Simulation summary

[OFR2] YRh2Sn (I4/mmm), indium substituting for tin (InSn), 1 out of 8 (remark: doubtful: it includes the strain energy of another functional's geometry): substitution energy = 0.08 eV
[HSE] GaAl6P3As4 (C2/m), Be substituting for Al (next to 5 As and 1 P), 1 in 18 (remark: doubtful: it includes the strain energy of another functional's geometry): substitution energy = 1.25 eV